Calculations on AlSe2Tl (space group I4/mcm, No. 140) with HSE yield a calculated band gap of 1.1 eV.
Calculations on ClF2HgK (space group Pm, No. 6) with HSE yield a calculated band gap of 3.9 eV.